Simulation summary

Task: estimate the GGA-PBEsol result for the (100) surface of MgNi2P2 in I4/mmm (9.6 Å film) (remark: doubtful).
Answer: electronic density of states near the Fermi level (within about 0.2 eV) 0.477 states/eV per atom

Q: What does BLYP give for a (100)-oriented surface of Ba2YO3F in P4/nmm (6.5 Å thick film)?
A: The surface energy σ is 0.71 J m⁻².